First-principles data

2 QL α-In₂Se₃ film (AcBbA BcCaB from bottom to top, four-coordinate sides face to face), biaxial strain of -1%, stacking sequence read from the bottom up, capital letters denote anions | r2SCAN+rVV10 (remark: not checked against measurements; a layer's own planes slip at some shifts, so it may keep its form only by symmetry) | E_v relative to the top-surface vacuum level (maximum at k = 0.26 × ΓM from Γ) -6.639 eV | projected weight of the highest-energy valence band state on layer 1 from the bottom 9 % | projected weight of the highest-energy valence band state on layer 2 from the bottom 91 % | E_CBM at Γ w.r.t. the vacuum above the top surface -5.688 eV | proportion of the conduction-band-edge state localised in layer 1 from the bottom 49 % | proportion of the conduction-band-edge state localised in layer 2 from the bottom 51 %
amorphous SiOₓ with x = 1.5 (modelled as Si44O66), reaction Si-Si + NH3 → Si-NH2 + H-Si of one molecule with one Si-Si bond, at one 2.36 Å bond picked for a low product, with the attacked Si bonded to 2 O and 2 Si, and the leaving Si to 2 O and 2 Si at angles of 97°, 115° and 117° to the bond, in the product | r2SCAN+rVV10 (remark: the glass is a bond-switching model) | interatomic distance between the attacked and leaving silicon atoms 3.63 angstrom | separation between the Si under attack and the incoming molecule's N 1.71 angstrom | internuclear distance r from the transferred H to the N of the attacking molecule 4.16 angstrom | Si(leaving)–H(transferred) distance 1.48 angstrom
initially bare bixbyite In2O3(111), after adsorbing 0.6 HCl per nm², 1.78 nm² cell | r2SCAN+rVV10 (remark: from a provisional projection) | mean H-O ICOHP for added hydrogen bonded to 1 O -9.32 eV | mean ICOBI per H–O bond, added H with 1 O neighbours 0.82
fluorine-on-oxygen substitutional defect in InGaZnO₄ (amorphous), at the oxygen site whose three bonds to indium measured 2.05, 2.06 and 2.12 Å before defect formation | HISS (remark: a learned potential made the glass; not checked against measurements; one site in one model; includes a lasting rearrangement of the glass) | transition level (1-/1+) below E_c -0.93 eV
zinc-blende GaAs (space group F-43m), Sb on Ga's site, charge +2, atom: Ga with 4 As at 2.44 to 2.50 Å, 4.1 Å from the defect | PBEsol ΔSCF on r2SCAN geometries (remark: such values missed their lab check, which had only other elements; one k-point can split like atoms by about 0.3 eV) | Ga 2p core-electron binding energy shift (ΔCEBE) relative to the pristine lattice 0.49 eV
amorphous Ta₂O₅ surface bearing 4.7 OH groups per nm², reaction BuPO3H2 → PC4H10O3* + H* (BuPO3H2 = butylphosphonic acid), cell footprint 1.27 nm², gas pressure set to 10 Pa | transition-state theory on optB88-vdW//r2SCAN+rVV10 (remark: r2SCAN+rVV10 missed its lab check on sticking probabilities; a higher saddle may lie on the way; no saddle was found; one patch of a glass that a learned potential made; the slab has a lower form) | log10 of the forward rate per site in s⁻¹ at 250 °C, ignoring the reverse reaction 4.3
Pbcn HfO₂ (111) slab in vacuum (5 cation layers), indices referred to a 4.9 × 5.7 × 5.2 Å cell, in-plane lattice parameters optimized, as-cut areas used, clean surfaces | LDA on r2SCAN+rVV10 geometries (remark: not checked against measurements; the film left that phase as it relaxed, and what it became depends on the search) | surface excess energy per unit area relative to the parent crystal, averaged over both sides 0.943 J m⁻² | E − E(bulk monoclinic P21/c) 467.9 meV per cation | magnitude of the vacuum-level offset between the two faces 0.01 eV
gaseous MoCl5(NHMe2), name: pentachloro(dimethylamine)molybdenum | r2SCAN-D4//ωB97X-D3(BJ) (remark: not checked against measurements) | vertical ionization potential 8.21 eV | vertical electron affinity (VEA) 3.15 eV | EA_ad 3.59 eV | negative-ion vertical detachment energy 3.63 eV
thermal ALD of MoSi2 on Si-terminated tetragonal MoSi2(112) from MoH2Cp2, then SiH4, then H2, doses: 10 Pa for 2 s then 100 Pa for 10 s then 100 Pa for 10 s, with 5 s purges | a mean-field microkinetic model on optB88-vdW//rev-vdW-DF2 (worse than guessing on published processes) (remark: this model missed its lab check; growth from the precursor alone may be false; the model has no sink for the precursor's carbon, so any that stays limits growth; saturation is unsure, as dense layers rebuild the surface; no growth of MoSi2, with solid SiC favoured; that may be false, as this functional puts deposition too far uphill; not yet steady) | net growth per cycle (GPC) of Mo at 100 °C 0.00 atoms/nm² | net growth per cycle (GPC) of Si at 100 °C 0.00 atoms/nm² | net growth per cycle (GPC) of Mo at 300 °C 0.00 atoms/nm² | net growth per cycle (GPC) of Si at 300 °C 0.00 atoms/nm²
H-terminated Si(001)-(2×1) with rebonded SB steps, reaction Si3H8(g) + H* → Si2H5* + SiH4(g) (exchange with a surface group; the molecule's Si atom gives one of its own H atoms to the leaving group, and takes the surface's) at a surface Si atom that is rebonded to a step, A = 4.73 nm² per surface cell | transition-state theory on HSE06-D3(BJ)//r2SCAN+rVV10 (remark: not checked against measurements) | log k (base 10, s⁻¹) referenced to the adsorbed state, T = 800 °C 4.3 | log k (base 10, s⁻¹) referenced to the adsorbed state, T = 1000 °C 5.6
β-Si₃N₄(0001) with surface densities of 6.0 nm⁻² for NH₂ and 6.0 nm⁻² for NH, band of the symmetric C-H stretch of CH2 bonded to two C (mixed with the symmetric C-H stretch of CH3 bonded to C; one mode per cell) at the reacting site after the step N-H* + Si(nPr)Cl3 → N-Si(nPr)Cl2* + HCl, in-plane cell area of 1.5 nm² | PBEsol (remark: such values missed their lab check in r2SCAN+rVV10; the product may have lower forms) | harmonic frequency 2938 cm^-1
Hf(NEtMe)4 adsorbed on hydroxylated bixbyite Y2O3(111), with 3.1 bridging OH per nm², coverage 0.52 per nm², reacted: HfC12H33N4 (with H from the surface, on O and Y) | r2SCAN+rVV10 (remark: not checked against measurements; other products may be lower) | adsorption energy with surface reaction, referenced to the gas-phase molecule (exothermic negative) -2.33 eV
adatom of S on free-standing monolayer WS2 (2H) under 2% biaxial compression | rev-vdW-DF2 | favored charge state with the Fermi energy at the gap centre 0.00 e
amorphous In-Ga-Zn oxide (In:Ga:Zn = 2:3:1), Ga atom (bonded to 4 O at 1.80 to 1.89 Å), defect-free, quenched sample 2 | r²SCAN (remark: such values missed their lab check; a learned potential made the glass) | gallium-71 quadrupolar coupling C_Q -15.2 MHz | quadrupolar asymmetry parameter η_Q 0.55
wolfram (space group Im3̄m), fully relaxed (123)[111̄] shear deformation | r²SCAN | τ_true(γ = 21%) 21.3 GPa | τ_true(γ = 22.5%) 21.5 GPa | τ_true(γ = 24.5%) 21.2 GPa | τ_true(γ = 28%) 17.6 GPa
second activated complex formed as HF splits the silicon–oxygen bond of SiF₃-OSiF₃ (a cluster mimicking SiO₂) in aqueous solution, 3 further explicit waters, etchant at 1 mol/L, associative path; at this point: Si-O forms | ωB97M-V/SMD//B3LYP-D4 | Si–O(leaving group) Wiberg bond index 0.60 | IAO charge on the central Si atom 2.05 e | IAO charge on the leaving O -1.03 e | forming-bond Si–O Wiberg index 0.05
an isolated pair of neutral I and Au atoms, lowest electronic state found, the interaction energy over the bare nuclei's repulsion | scalar-relativistic r2SCAN (remark: not checked against measurements) | screening function of the repulsive pair potential at 0.4 Å 0.0591 | screening function of the repulsive pair potential at 0.45 Å 0.0465 | screening function of the repulsive pair potential at 0.5 Å 0.0374 | screening function of the repulsive pair potential at 0.6 Å 0.0252 | screening function of the repulsive pair potential at 0.7 Å 0.0170 | screening function of the repulsive pair potential at 0.8 Å 0.0117
rhodium monosilicide(001) (space group Pnma), outer planes as cut: Si/Rh/Rh/Si at depths of 0.0/0.9/1.5/2.5 Å, axes: 5.6 × 3.1 × 6.4 Å | rev-vdW-DF2 (remark: not checked against measurements) | surface energy σ 2.3 J m⁻²
Pt_6 cluster on the clean AlN(101̄0) surface, no reaction with the surface | PBEsol (remark: the same calculation in r2SCAN+rVV10 missed its lab check; a larger cell may hold a lower, longer shape) | energy of the heaped or upright form less the flat-lying form 0.27 eV
the gas-phase reaction ZnCl(NHEt) → ZnHCl + HN=CHMe | transition-state theory on PBE0-D3(BJ) (remark: not checked against measurements) | base-10 logarithm of the high-pressure limiting rate constant (in s⁻¹) at 200 °C -6.1 | base-10 logarithm of the high-pressure limiting rate constant (in s⁻¹) at 300 °C -2.8 | base-10 logarithm of the high-pressure limiting rate constant (in s⁻¹) at 400 °C -0.4
antipolar orthorhombic (Pbca) HfO2 with Si on 6.25% of the cation sites, clamped to the polar phase's (001) plane at -1% biaxial strain, in its own lowest orientation, one quasi-random Hf30Si2O64 cell | HSE06 on r2SCAN+rVV10 geometries (remark: not checked against measurements) | calculated energy band gap (counting any defect levels) 5.5 eV
amorphous Al₂O₃ surface bearing 7.2 OH groups per nm², tricarbonyl(trimethylenemethane)ruthenium adsorbed on a full inhibitor layer of acetylacetone (enol) (bound by Hacac + OH* → C5H7O2* + H2O; 3.6 per nm²), less one molecule per cell,, cell footprint 1.11 nm², gas pressure set to 10 Pa | transition-state theory on rev-vdW-DF2//r2SCAN+rVV10 (remark: not checked against measurements; one patch of a glass that a learned potential made; the slab has a lower form; with estimated vibrations) | common logarithm of the fraction of sites occupied by the intact molecule at equilibrium at 250 °C, disregarding reactions -11.0
one W atom on free-standing monolayer 1H-MoS2 with a vacancy of one Mo and three of its S neighbours (cut from the upper face) | rev-vdW-DF2 on r2SCAN+rVV10 geometries (remark: the same calculation in r2SCAN+rVV10 missed its lab check) | E_b at the lowest-energy site, relative to the free atom (positive = bound) 9.56 eV | transition-state energy relative to the isolated atom, for passage through the sheet -9.10 eV | energy relative to an adatom on the pristine sheet at its deepest site -7.42 eV | E_TS for penetration vs. adatom on the pristine sheet -6.97 eV
gaseous SeCl(OiPr), name: chloro(isopropoxo)selenium | ωB97M-V//ωB97X-D3(BJ) | Se 4p contribution to the orbital from which the electron is removed in vertical ionisation 75 % | Cl 3p contribution to the orbital from which the electron is removed in vertical ionisation 15 % | O 2p contribution to the orbital from which the electron is removed in vertical ionisation 6 % | rms radius of the hole orbital for vertical ionization 1.6 angstrom